Simulation summary

Calculations on an O atom (of a hydroxyl; neighbours Zn at 2.00 Å (which has 3 O), In at 2.20 Å (5 O), In at 2.36 Å (6 O); H at 0.966 Å; 0.97 Å from the defect) at interstitial H (charge -1; as a hydroxyl; nearest metals Zn at 2.4 Å, In at 2.7 Å, In at 2.8 Å, Zn at 2.9 Å and In at 2.9 Å) in low-density a-InGaZnO4 (ρ = 4.75 g/cm³) with LAK on r2SCAN geometries (remark: such values missed their lab check; a learned potential made the glass; metals trap two of the electrons, and in HSE06 such forms are almost never as stable as charge +1; includes a lasting rearrangement of the glass) yield an oxygen-17 quadrupolar coupling C_Q of -6.71 MHz and an electric-field-gradient (EFG) asymmetry η of 0.25.